| formula | theory | remark | energy change of the surface reaction, each species adsorbed on its own [eV] |
|---|---|---|---|
| c-C5H5(a) → c-[CCHCHCHCH](a) + H(a) on Ir(100) | rev-vdW-DF2 | not checked against measurements | 0.57 |